First-principles data

At the r2SCAN level, a (11-20)-oriented NaMoO2 surface in R-3m (5.7 Å slab) (remark: doubtful: it includes the strain energy of another functional's geometry) shows a surface formation energy of 0.93 J/m².

At the LDA level, a (10-10)-oriented NbSiC2 surface in P6_3mc (5.5 Å slab) shows a CBM depth below vacuum of 5.17 eV.

According to PW91, a (001)-oriented FeB-type titanium monosilicide surface (9.9 Å slab) has a density of states within about 0.2 eV of the Fermi energy of 0.851 states/eV per atom.

According to PBE, a (010) thin film of NbWSi4 (~12 Å thick ({001} of the parent tetragonal lattice)) has a work function of 4.31 eV.

At the PBE+D3(BJ) level, an Al-on-Si substitution (AlSi) (site 2 of 3) in SnGe2Si3N8 in Pm (substituted fraction x = 1/9) (remark: doubtful: it includes the strain energy of another functional's geometry) shows a substitutional energy of 0.63 eV.

According to PBE, a (110)-oriented Sn2GeSi surface in C2/m (6.1 Å thick hydrogen-passivated film) has a surface energy referenced to the bulk and molecular H2 of 0.448 J/m².

According to PBEsol, MgZn4O5 in I-4 has a mh* (harmonic average over directions) of 0.572 m_e, a G_VRH of 40.47 GPa, a Young's modulus E in the Hill approximation of 110.7 GPa, an elastic constant C11 of 181.7 GPa and an elastic constant C12 of 109.5 GPa.

At the PBE level, In2AlPAs2 in Cm shows a heat of formation of -0.33 eV per atom.